Calculated properties

DFT-HSE06 gives KMnF3 (space group Imma) a calculated band gap of 5.2 eV.

DFT-HSE06 predicts that Mn4La3BaO10 (space group Cc, No. 9) has a calculated band gap of 1.6 eV.